We ran PBEsol+DMFT on FePt2Au (110) (P4/mmm, tetragonal) (3.9 Å thin film) and found that its largest long-lived d-shell local moment in the paramagnetic state is 3.023 Bohr magnetons and its max. d-shell μ_inst is 3.148 Bohr magnetons. We ran PBEsol+DMFT on a (0001) film of Ru4Co (about 11 Å thick ({111} on the underlying cubic axes)) and found that its largest long-lived d-shell local moment in the paramagnetic state is 0.524 Bohr magnetons, its max. d-shell μ_inst is 1.610 Bohr magnetons and its ratio of the quasiparticle effective mass to the band mass is 1.415. We ran PBEsol+DMFT on neutral interstitial N in Mn6CN2 (P-31m, trigonal) (simulation box of 27 atoms) and found that its largest long-lived d-shell local moment in the paramagnetic state is 2.275 Bohr magnetons and its max. d-shell μ_inst is 2.864 Bohr magnetons. When BaIrRhP2 (I-4m2, tetragonal) is calculated with PBEsol+DMFT, the largest long-lived d-shell local moment in the paramagnetic state is 0.036 Bohr magnetons, the max. d-shell μ_inst is 1.185 Bohr magnetons and the ratio of the quasiparticle effective mass to the band mass is 1.017. When a Rb dopant on a Sr site in orthorhombic SrCuO2 (25% Rb doping) is calculated with PBEsol+DMFT, the largest long-lived d-shell local moment in the paramagnetic state is 0.367 Bohr magnetons and the max. d-shell μ_inst is 0.878 Bohr magnetons. We ran PBEsol+DMFT on a neutral Sn-on-V antisite in VSnS4 (Imma) (36-atom cell) and found that its largest long-lived d-shell local moment in the paramagnetic state is 1.163 Bohr magnetons and its max. d-shell μ_inst is 1.999 Bohr magnetons. We ran PBEsol+DMFT on Cu substituting for Co in TiMnCo4 (F-43m) (1 in 16) and found that its largest long-lived d-shell local moment in the paramagnetic state is 3.668 Bohr magnetons and its max. d-shell μ_inst is 3.803 Bohr magnetons. When a Na dopant on a Co site in CoPt3 (Pm-3m, cubic) (site fraction 1/8) is calculated with PBEsol+DMFT, the largest long-lived d-shell local moment in the paramagnetic state is 1.730 Bohr magnetons and the max. d-shell μ_inst is 1.946 Bohr magnetons.